Simulation summary

compound  space group  theory  real part ε_1 of the complex permittivity for 633 nm light  imaginary part of the relative permittivity at 633 nm
Ba3Zn3Ge2  Cmcm  r2SCAN meta-GGA  1.5  15
SrLaRh2Al4  Amm2  r2SCAN meta-GGA  -2.6  11
NbZnGa2  P4/mmm  r2SCAN meta-GGA  2.1  16
CaMg3Ga2  Immm  r2SCAN meta-GGA  -6.8  35
Rh4BeSi2  P4/mmm  r2SCAN meta-GGA  -3.0  15
Zr2PdZn2  C2/m  r2SCAN meta-GGA  -5.9  19
RhIrAl2  P4/mmm  r2SCAN meta-GGA  1.5  14
Sc2RhIrIn4  Amm2  r2SCAN meta-GGA  4.1  24
Ni2Rh2GeSi  Pmc21  r2SCAN meta-GGA  2.3  22
Sc3RuZn8  P3m1  r2SCAN meta-GGA  0.41  21
Zr2NiCu3Al2  P3m1  r2SCAN meta-GGA  10  18
Ni2RuGa3  P4/mmm  r2SCAN meta-GGA  -2.3  15
TbFe4Al8  I4/mmm  r2SCAN meta-GGA  0.00  18
Ta5Mo4Co  P4/mmm  r2SCAN meta-GGA  -0.64  21
Zr2CBi  R3m  r2SCAN meta-GGA  0.10  18
Sr2Ni2As2N  C2/m  r2SCAN meta-GGA  -2.7  5.9
LiPd3Al  Cmcm  r2SCAN meta-GGA  -9.5  13
YAg3Ni4O12  Im-3  r2SCAN+U  5.5  6.5
BaPtGe  P213  r2SCAN meta-GGA  5.4  13
Ir2Si3  P63/mmc  r2SCAN meta-GGA  -0.38  12
Ta2RhPd  I4/mmm  r2SCAN meta-GGA  -7.8  29
La4Cu3Sb8  P-4m2  r2SCAN+rVV10  5.0  12
Er7Ni2Te2  Imm2  r2SCAN meta-GGA  0.71  13
Zr5Ga2Sb  I4/mcm  r2SCAN meta-GGA  2.6  14
AgPd2Se3  P-3m1  r2SCAN meta-GGA  4.9  27
U2Co3Si  P63/mmc  r2SCAN meta-GGA  2.2  39
ScNiAl4  Cmcm  r2SCAN meta-GGA  0.40  28
Tm2ReC2  Pnma  r2SCAN meta-GGA  6.4  14
La2Ni4AsP3  P-4m2  r2SCAN meta-GGA  2.3  15
Ca2Mg2Al15  R-3m  r2SCAN meta-GGA  -30  32
VRhIrZn  F-43m  r2SCAN meta-GGA  12  33
Zr4NbTe4  I4/m  r2SCAN meta-GGA  -2.0  14